When Rh<sub>2</sub>Co<sub>5</sub> (C2/c) is calculated with r²SCAN, the worst-axis resistivity scaling figure of merit ρ<sub>0</sub> × λ is 11.9 ×10⁻¹⁶ Ω m² and the degree of transport spin polarisation is 41 %.

When BiBa<sub>6</sub>Se<sub>2</sub>Br<sub>3</sub> (C2/m) is calculated with r2SCAN+rVV10, the worst-axis resistivity scaling figure of merit ρ<sub>0</sub> × λ is 36.1 ×10⁻¹⁶ Ω m².

We ran r²SCAN on Zn<sub>6</sub>Ca<sub>5</sub> (Cmmm) and found that its worst-axis resistivity scaling figure of merit ρ<sub>0</sub> × λ is 23.7 ×10⁻¹⁶ Ω m².

When Al<sub>9</sub>Mn<sub>2</sub> (P2<sub>1</sub>/c) is calculated with r²SCAN, the worst-axis resistivity scaling figure of merit ρ<sub>0</sub> × λ is 33.6 ×10⁻¹⁶ Ω m².

We ran r²SCAN on Au2GeSb (R-3m) and found that its worst-axis resistivity scaling figure of merit ρ<sub>0</sub> × λ is 9.16 ×10⁻¹⁶ Ω m².

When Rh<sub>2</sub>Y<sub>2</sub>Ge (C2/c) is calculated with r²SCAN, the worst-axis resistivity scaling figure of merit ρ<sub>0</sub> × λ is 32.4 ×10⁻¹⁶ Ω m².

We ran r2SCAN+rVV10 on Sr2La4Bi3N2 (I4/mmm) and found that its worst-axis resistivity scaling figure of merit ρ<sub>0</sub> × λ is 859 ×10⁻¹⁶ Ω m².

When Ir<sub>4</sub>Ru<sub>3</sub>Fe (C2/m) is calculated with r²SCAN, the worst-axis resistivity scaling figure of merit ρ<sub>0</sub> × λ is 11.7 ×10⁻¹⁶ Ω m².

We ran r²SCAN on Ba2Ag3InGe4 (P-4m2) and found that its worst-axis resistivity scaling figure of merit ρ<sub>0</sub> × λ is 53.0 ×10⁻¹⁶ Ω m².

We ran r²SCAN on Al<sub>3</sub>CoSc<sub>3</sub>Si<sub>2</sub> (P-62m) and found that its worst-axis resistivity scaling figure of merit ρ<sub>0</sub> × λ is 29.4 ×10⁻¹⁶ Ω m².

When Sc2MnSi3 (P63/mmc) is calculated with r²SCAN, the worst-axis resistivity scaling figure of merit ρ<sub>0</sub> × λ is 25.9 ×10⁻¹⁶ Ω m² and the degree of transport spin polarisation is 0.0 %.

When InYBa (P4/nmm) is calculated with r²SCAN, the worst-axis resistivity scaling figure of merit ρ<sub>0</sub> × λ is 219 ×10⁻¹⁶ Ω m².

We ran r²SCAN on Cu<sub>5</sub>Pd<sub>7</sub>Y (Imm2) and found that its worst-axis resistivity scaling figure of merit ρ<sub>0</sub> × λ is 21.8 ×10⁻¹⁶ Ω m².

We ran r²SCAN on Zn<sub>3</sub>Zr<sub>4</sub> (I4/mmm) and found that its worst-axis resistivity scaling figure of merit ρ<sub>0</sub> × λ is 37.4 ×10⁻¹⁶ Ω m² and its degree of transport spin polarisation is 2 %.

When GaIn<sub>2</sub>Ag<sub>4</sub> (P3m1) is calculated with r²SCAN, the worst-axis resistivity scaling figure of merit ρ<sub>0</sub> × λ is 13.4 ×10⁻¹⁶ Ω m².

When FeB4 (P63/mmc) is calculated with r²SCAN, the worst-axis resistivity scaling figure of merit ρ<sub>0</sub> × λ is 13.7 ×10⁻¹⁶ Ω m² and the degree of transport spin polarisation is -6 %.

When Sc6BSe5 (C2/m) is calculated with r²SCAN, the worst-axis resistivity scaling figure of merit ρ<sub>0</sub> × λ is 19.9 ×10⁻¹⁶ Ω m².

We ran r²SCAN on TiNb14Pt (Cmmm) and found that its worst-axis resistivity scaling figure of merit ρ<sub>0</sub> × λ is 12.1 ×10⁻¹⁶ Ω m² and its degree of transport spin polarisation is 10 %.

We ran r²SCAN on Zr<sub>3</sub>Hf (Pmmn) and found that its worst-axis resistivity scaling figure of merit ρ<sub>0</sub> × λ is 18.2 ×10⁻¹⁶ Ω m².

We ran r²SCAN on In<sub>2</sub>ZnPt<sub>2</sub>NiZr<sub>3</sub> (Amm2) and found that its worst-axis resistivity scaling figure of merit ρ<sub>0</sub> × λ is 155 ×10⁻¹⁶ Ω m².

We ran r²SCAN on Ti<sub>4</sub>AsSe<sub>5</sub> (C2/m) and found that its worst-axis resistivity scaling figure of merit ρ<sub>0</sub> × λ is 56.7 ×10⁻¹⁶ Ω m².

We ran r²SCAN on CaCu6Sn6 (Immm) and found that its worst-axis resistivity scaling figure of merit ρ<sub>0</sub> × λ is 25.6 ×10⁻¹⁶ Ω m².

We ran r²SCAN on Ga<sub>3</sub>CuLa (I-4m2) and found that its worst-axis resistivity scaling figure of merit ρ<sub>0</sub> × λ is 20.3 ×10⁻¹⁶ Ω m².

We ran r²SCAN on Sr2Pt7GaP3 (I-4m2) and found that its worst-axis resistivity scaling figure of merit ρ<sub>0</sub> × λ is 367 ×10⁻¹⁶ Ω m².